Computed values

non-crystalline SiO2 with 4.1 surface OH groups per square nanometer, reaction Ru(tmm)(CO)3 → Ru(tmm)(CO)2* + CO (Ru(tmm)(CO)3 = tricarbonyl(trimethylenemethane)ruthenium) at a full inhibitor layer of 2,2,6,6-tetramethyl-3,5-heptanedione (enol) (bound by Hthd + OH* → C11H19O2* + H2O; 1.4 per nm²), less one molecule per cell,, 1.45 nm² cell, gas at 10 Pa by transition-state theory on optB88-vdW//r2SCAN+rVV10 (remark: not checked against measurements; from a constrained structure, not a true saddle; one patch of a glass that a learned potential made; the constraint may raise the top; the slab has a lower form; with estimated vibrations) → log10 of the net rate per site in s⁻¹, ignoring competing reactions (150 °C) -17.3, log10 of the net rate per site in s⁻¹, ignoring competing reactions (250 °C) -14.3, log10 of the net rate per site in s⁻¹, ignoring competing reactions (350 °C) -12.3